Computed values

Calculations on Ga3P2As(11-20) (space group #156) (5.8 Å thick film) with HSE06@PBE yield a calculated bandgap energy of 0.9 eV.
With DFT-PBEsol, we obtain for Ce3ZrO8 (space group #221) a mean atomic volume of 13 Å^3/atom.
Calculations on a neutral W-site vacancy (V_W) in NbWS2Se2 (space group #187) (24-atom supercell, referenced to the pure elements) with DFT (LDA) (remark: doubtful: it includes the strain energy of another functional's geometry) yield an E_f of 4.6 eV.
With DFT-PBEsol, we obtain for ScIn3O6 (space group #146) a mean atomic volume of 12 Å^3/atom.
Calculations on a Br-for-Cl substitution (Br_Cl) in LaCl3 (space group #147) (substitution level 1/18) with DFT-PBE yield a unit-cell edge length a of 7.657 Å, a length of lattice vector c of 4.386 Å, an average nearest-neighbor distance at the 11-coordinate dopant site of 3.393 Å and a relative change in mean atomic volume of 0.975 %.
With PBE+D3(BJ), we obtain for Cl substituting for Se (site 1 of 2) in γ-GaSe (space group R3m) (under -1% of biaxial strain in the (0001) plane, 1 in 14) a unit-cell edge length a of 3.742 Å, a length of lattice vector c of 23.93 Å, an average nearest-neighbor distance at the 3-coordinate dopant site of 2.546 Å and a relative change in mean atomic volume of -0.260 %.
With DFT-PBE, we obtain for a film, in (001) orientation, of MnAlGe (about 12 Å thick, with magnesium in place of the outermost aluminum) a D(E) averaged from about 0.2 eV below to about 0.2 eV above E_F of 0.399 states/eV per atom, a spin polarization near E_F of 12.67 % and a largest local spin magnetic moment μ_spin of 1.950 μB.
With DFT-PBEsol, we obtain for rutile-type CrO2(001) (7.2 Å thick film) (remark: doubtful: the average over energy may be far from the value at the Fermi level itself, and can even change the other way) a spin polarization near E_F of 86.49 %.
With DFT-PBEsol, we obtain for GaLuO3 (space group #161) (remark: doubtful) a mean separation ⟨d⟩ between lutetium and its 6 closest neighbors of 2.210 Å.
With DFT-PBE, we obtain for ordered In0.5Al0.5N(11-20) (space group #160) (5.0 Å thick film) a surface energy σ of 1.5 J m⁻².
Calculations on YGaO3 (space group #161) with DFT-PBEsol yield a mean electronic dielectric constant ε_∞ of 4.521, a static refractive index n(0) averaged over directions of 2.126 and a birefringence (n_e − n_o) of -0.061.
With DFT (r2SCAN), we obtain for a Pb-for-Ti substitution (Pb_Ti) (next to 2 C and 4 N) in Ti2CN (space group #59) (25% Pb doping) a unit-cell edge length a of 3.199 Å, a b lattice parameter of 4.149 Å, a length of lattice vector c of 7.993 Å, an average nearest-neighbor distance at the 6-coordinate dopant site of 2.765 Å and a relative change in mean atomic volume of 35.40 %.